bare Ru(0001) surface, Br atom (bonded to Ti, and to Ru of the surface; one of 2 alike) of intact adsorbed TiBr4, at a coverage of 0.99/nm²; r²SCAN ΔSCF on r²SCAN+rVV10 geometries (remark: its lab check passed, but had no case like this; partly dissociated, with a bond stretched by over 18%); binding energy of the Br 3d5/2 photoemission line (zero at the Fermi level, calibrated using one measured line): 69.08 eV